Simulation summary

When Ca₃Al₂Ge₃O₁₂ (I4₁/acd) is calculated with DFT-r2SCAN, the average volume per atom is 11 Å³/atom.
When MgSnVO₃F₃ (Pmn2₁) is calculated with DFT-r2SCAN, the average volume per atom is 11 Å³/atom.
When HfTaC (P3m1) is calculated with DFT-r2SCAN, the average volume per atom is 15 Å³/atom.
When zinc hexafluorosilicate (R3̄) is calculated with DFT-r2SCAN, the average volume per atom is 11 Å³/atom.
We ran DFT-r2SCAN on CsNiPb₄ (I4/mcm) and found that its average volume per atom is 34 Å³/atom.
We ran DFT-r2SCAN on Zr₂B₂N (R3̄m) and found that its average volume per atom is 11 Å³/atom.
When BaInO (P4/mmm) is calculated with DFT-r2SCAN, the average volume per atom is 23 Å³/atom.
When Zn2CrTa2O8 (P-1) is calculated with r²SCAN+U, the average volume per atom is 11 Å³/atom.
When CaMg₂P₂ (P3̄m1) is calculated with r²SCANh, the average volume per atom is 22 Å³/atom.
When BaCuAuO₄ (C2/m) is calculated with HSE06+D3, the average volume per atom is 16 Å³/atom.
When Ba₂HgMoO₆ (I4/m) is calculated with r²SCANh, the average volume per atom is 15 Å³/atom.
When CsRbMgCd₂Te₄ (P2₁2₁2₁) is calculated with r²SCAN+rVV10, the average volume per atom is 41 Å³/atom.